At the PBEsol on HSE06 geometries level, a Hf substitutional on Al complexed with a Hf substitutional on Al (Hf_Al–Hf_Al) in alpha-Al2O3 (R-3c) (charge -1, spin 1/2, about Ci symmetry, nucleus: Al with 6 O at 1.85 to 1.99 Å, 3.57 Å from the atom with the most spin, mean of 2 alike) shows a ²⁷Al quadrupolar coupling constant of -3.92 MHz and a net spin within the atom's Voronoi cell of 0.002 electrons.
According to r²SCAN on HSE06 geometries, a Zn substitutional on Al (Zn_Al) in AlN (charge 0, spin 1/2, about C3v symmetry, nucleus: Al with 4 N at 1.85 to 1.91 Å, 3.76 Å from the atom with the most spin, mean of 6 alike) has a ²⁷Al quadrupolar coupling constant of -3.09 MHz and a net spin within the atom's Voronoi cell of -0.001 electrons.